Simulation summary

When Ba2In2AsP (space group Pmn21) is calculated with rMS-RPBEl (remark: doubtful: it includes the strain energy of another functional's geometry), the formation enthalpy is -0.82 eV/atom. We ran SevenNet-l3i5 (machine-learned potential) on Mg2CdSe3 (space group Cc, no. 9) and found that its formation enthalpy is -1.03 eV/atom. We ran r2SCAN+SOC on ordered Hf0.5Zr0.5MoSi (space group Pmn21, no. 31) (remark: doubtful: it includes the strain energy of another functional's geometry) and found that its formation enthalpy is -0.75 eV/atom. When Sr3PtAl2InSn2 (space group Amm2, no. 38) is calculated with MACE-MPA-0 (machine-learned potential), the formation enthalpy is -0.58 eV/atom. When ordered Ga2.5Al0.5NAs2 (space group Cm, no. 8) is calculated with DFT-r2SCAN, the formation enthalpy is -0.34 eV/atom. When Sr5Ga2 (space group C2/c) is calculated with DFT-HSE06 (remark: doubtful: it includes the strain energy of another functional's geometry), the formation enthalpy is -0.23 eV/atom. When Zr5C2N3 (space group I4/mmm, no. 139) is calculated with DFT (LDA) (remark: doubtful: it includes the strain energy of another functional's geometry), the formation enthalpy is -1.74 eV/atom. We ran BEEF-vdW on BaIrNiZn (space group R3m, no. 160) (remark: doubtful: it includes the strain energy of another functional's geometry) and found that its formation enthalpy is -0.21 eV/atom. When a sheet of ordered Sn0.5Ge0.5Se2 (space group C2/c, no. 15) (1 layer) is calculated with r2SCAN+D3(BJ), the formation enthalpy is -0.21 eV/atom. When MnFe4 (space group Fmmm, no. 69) is calculated with DFT-r2SCAN (remark: doubtful), the formation enthalpy is 0.09 eV/atom. We ran DFT-HSE06 on La2CuSi (space group R3m, no. 160) (remark: doubtful: it includes the strain energy of another functional's geometry) and found that its formation enthalpy is -0.40 eV/atom. We ran PET-OMAD-S+D3(BJ) (machine-learned potential) on ordered Mg2Al0.5Ga1.5Te2Se3 (space group Cm, no. 8) and found that its formation enthalpy is -0.66 eV/atom. When V3Mo2Ru (space group P4/mmm) is calculated with optB88-vdW (remark: doubtful: it includes the strain energy of another functional's geometry), the formation enthalpy is -0.21 eV/atom. We ran DFT-HSE06 on Hf2ZrRu3Ge2Si (space group Amm2, no. 38) and found that its formation enthalpy is -1.01 eV/atom. When Ag4Cu3Al (space group R3m) is calculated with DFT-r2SCAN, the formation enthalpy is 0.06 eV/atom. When HfNi3Ge2 (space group P63/mmc, no. 194) is calculated with GAM (remark: doubtful: it includes the strain energy of another functional's geometry), the formation enthalpy is -0.57 eV/atom. We ran DFT-r2SCAN on HfWO4 (space group P4/nmm, no. 129) and found that its formation enthalpy is -2.67 eV/atom. We ran SG4 on Ta4Mo2Zn3Ga (space group Amm2, no. 38) and found that its formation enthalpy is -0.02 eV/atom. We ran DFT-PBEsol on Cs2SrSn2S4 (space group C2/m, no. 12) and found that its formation enthalpy is -1.15 eV/atom. When Ca2Pt2Cd (space group Immm) is calculated with DFT-r2SCAN, the formation enthalpy is -0.89 eV/atom. When Cs2NbCl4Br2 (space group I4/mmm, no. 139) is calculated with DFT-PBEsol, the formation enthalpy is -1.65 eV/atom. When Mg3IrGa3Ge2 (space group P-62m, no. 189) is calculated with MACE-MPA-0 (machine-learned potential), the formation enthalpy is -0.29 eV/atom. When ScTl5S4 (space group C2/m) is calculated with rVV10, the formation enthalpy is -0.83 eV/atom. We ran DFT-HSE06 on Cu2HgSnSe2S2 (space group Fmm2) (remark: doubtful: it includes the strain energy of another functional's geometry) and found that its formation enthalpy is -0.38 eV/atom.